Calculated properties

Within PW91, InAl2PAs2 (I-4m2) is found to have an effective mass of electrons of 0.09 mₑ.
Within rSCAN, LuAlO3 (#161) is found to have an effective mass of electrons of 0.41 mₑ.
Within rSCAN, NaLi2F3 (#139) is found to have an effective mass of electrons of 0.72 mₑ.
TaNbV2O10 (Amm2) (+3% biaxial strain in the (001) plane, other dimensions held) was studied in GGA-PBE (remark: doubtful), where its effective mass of electrons equals 1.31 mₑ.
Within PBE+D3(BJ), InGa3Al2N6 (#8) is found to have an effective mass of electrons of 0.20 mₑ.
SrHfO3 (#221) (20 GPa) was studied in r²SCAN, where its effective mass of electrons equals 0.45 mₑ.
Within r²SCAN, CdZnSc4O8 (#216) (20 GPa) is found to have an effective mass of electrons of 0.46 mₑ.
Within rev-vdW-DF2, Ga3AlAs4 (I-42m) (+3% uniaxial strain along [100]) is found to have an effective mass of electrons of 0.04 mₑ.
GeSi3 (#156) (-3% (0001) biaxial strain) was studied in GFN1-xTB (tight binding) (remark: doubtful: the gap is so narrow that the bands may be inverted), where its effective mass of electrons equals 0.43 mₑ.
Within GGA-PBEsol, Mg4GeSiO8 (#156) is found to have an effective mass of electrons of 0.40 mₑ.
Within GGA-PBE, CdZrTa2O8 (#8) is found to have an effective mass of electrons of 1.18 mₑ.
Within GGA-PBE, Ba2ZnAsBi (#46) (remark: doubtful) is found to have an effective mass of electrons of 0.52 mₑ.